DFT results

Crystal; Symmetry; Functional; Result
MgSeO4; Cmcm; PBE; "a-axis length 5.500 angstrom; lattice constant b 8.342 angstrom; lattice parameter c 6.674 angstrom; ρ 3.628 g/cm³; average nearest-neighbor distance ⟨d_NN⟩ 1.729 angstrom; mean interatomic distance between magnesium and its 6 nearest neighbouring atoms 2.135 angstrom"
GeN₄Si₂; P2₁/m; PBEsol; "a-axis length 7.742 angstrom; lattice constant b 2.965 angstrom; lattice parameter c 7.772 angstrom"